Simulation summary

* CsCl-type CaHg in Pm-3m, #221: r2SCAN meta-GGA bulk modulus 42 GPa
* LiBiCr4O8 in I-4m2: PW91 (remark: doubtful) hole mass (harmonic mean over directions) 1.894 m_e
* Na<sub>2</sub>LiF<sub>3</sub> in P-3m1, #164, -1% biaxial strain in the (0001) plane: PBEsol+D3(BJ) lowest optical phonon at the zone centre (negative if imaginary) 148.5 cm⁻¹
* Mg3ZnO4 in P-43m, -0.5% biaxial strain in the (001) plane: DFT (PBE) (remark: without LO-TO splitting) top optical phonon 522 cm⁻¹